DFT results

We ran DFT (r2SCAN) on LaCuSnS3 (P21/m) and found that its effective mass of holes at an angle of 2° to [10−1] is 0.46 m0, its effective mass of holes in the b direction is 1.5 m0 and its effective mass of holes at an angle of 24° to [101] is 2.9 m0.
We ran r2SCAN+U on Fe3OF5 (Pm, #6) and found that its effective mass of holes in the b direction is 4.3 m0.
We ran DFT (r2SCAN) on NaPa2UO8 (F222, #22) and found that its effective mass of holes in the b direction is 12 m0 and its effective mass of holes in the a direction is 22 m0.
We ran DFT (r2SCAN) on ScGaO3 (Pnma, #62) and found that its effective mass of holes in the b direction is 0.98 m0, its effective mass of holes in the a direction is 6.0 m0 and its hole effective mass along c is 18 m0.
When alpha-Si3N4 (P31c) is calculated with DFT (r2SCAN), the effective hole mass parallel to the ab plane is 33 m0 and the hole effective mass along c is 0.51 m0.
We ran r2SCAN+rVV10 on C4H3N5 (P21/c, #14) and found that its effective mass of holes in the b direction is 8.2 m0 and its mh at 19° to the (100) plane normal is 16 m0.
When Li4TiIrO6 (C2) is calculated with DFT (r2SCAN), the effective mass of holes in the b direction is 2.4 m0, the mh at 3° to the (100) plane normal is 3.6 m0 and the valence-band hole effective mass at an angle of 3° to c is 8.1 m0.
When C10H12N2O4Zn (P2/c, #13) is calculated with r2SCAN+rVV10, the effective mass of holes at an angle of 12° to [10−1] is 3.8 m0, the effective mass of holes in the b direction is 17 m0 and the mh at 32° to the (100) plane normal is 21 m0.